Simulation summary

Formula; System; Method; Rise of the SiCl3 (at 218.84 fs) [Å]; Rise of the SiCl3 (at 269.05 fs) [Å]; Rise of the SiCl3 (at 317.05 fs) [Å]; Rise of the SiCl3 (at 364.71 fs) [Å]; Rise of the SiCl3 (at 409.71 fs) [Å]
Cl-substituted α-quartz SiO2(0001) (9.7 geminal silanols nm⁻² before, 9.7 nm⁻² OH → Cl); recoil ejection of SiCl3 from the surface, COM kick to SiCl3 along the outward normal, E_recoil = 15.58 eV, 1 Si-O bond to slab, group's Si at depth 1.94 Å from topmost atom, A_cell = 1.44 nm², T = 0 K, one run; r2SCAN molecular dynamics; 3.51; 4.01; 4.51; 5.02; 5.51